According to PET-MAD-S 1.6 (machine-learned potential), Pb3Zn2STe4 (space group R3m) has an E_form of -0.43 eV atom⁻¹. According to DFT (r2SCAN), Nb3SnO6 (space group P6_322) has an E_form of -2.37 eV atom⁻¹.